Calculations on (11-26)[1-100] STGB in hcp Hf with r²SCAN (remark: not checked against measurements; a lower structure may exist) yield a work of separation of 3.47 J/m².